## Mn at the symmetric Σ9 (221)[1-10] tilt GB in Ir (fcc), Ir-site substitution, solute areal density 1.13 nm⁻²
PBEsol results
Mn dopant magnetic moment: 2.67 μ_B

## Mn segregated to the Σ11 (113)[1-10] symmetric tilt GB in face-centred cubic Cu, Cu-site substitution, solute areal density 1.18 nm⁻²
PBEsol results
Mn dopant magnetic moment: 3.63 μ_B

## manganese impurity at the Σ5 (310)[001] symmetric tilt boundary in fcc rhodium, Rh-site substitution, solute areal density 4.38 nm⁻²
PBEsol results
remark: the solute changed the boundary's structure
Mn dopant magnetic moment: 3.72 μ_B

## Mn-doped Σ9 (114)[1-10] symmetric tilt grain boundary in bcc Mo, Mo-site substitution, solute areal density 4.75 nm⁻²
LDA results
remark: the functionals differ on the solute's moment
Mn dopant magnetic moment: 0.00 μ_B

## Mn substituting for Al at the Σ3 (111)[1-10] symmetric tilt grain boundary in CsCl-type NiAl, 1.76 solute atoms per nm²
LDA results
Mn dopant magnetic moment: 3.37 μ_B

## Mn substituting for Sc at the Σ5 (310)[001] symmetric tilt grain boundary in L12 Al3Sc, 1.89 solute atoms per nm²
LDA results
Mn dopant magnetic moment: 2.50 μ_B

## Mn impurity at the hcp Ru (10-11)[1-210] symmetric tilt GB, Ru-site substitution, solute areal density 1.52 nm⁻²
r2SCAN results
remark: the functionals differ on the solute's moment
Mn dopant magnetic moment: 2.97 μ_B

## Mn in place of Si at the (011) twin boundary in C54-phase TiSi₂, solute loading 0.88 atoms nm⁻², a the shortest axis, c the longest
PBEsol results
remark: the functionals differ on the solute's moment
Mn dopant magnetic moment: 1.87 μ_B

## Mn_Si substitutional defect at the (110) twin boundary of MnP-type NiSi, areal solute density 1.47 atoms/nm²
LDA results
Mn dopant magnetic moment: 3.21 μ_B

## Mn substituting for Al at the Σ3 (112)[1-10] symmetric tilt grain boundary in CsCl-type RuAl, 4.59 solute atoms per nm²
LDA results
Mn dopant magnetic moment: 1.97 μ_B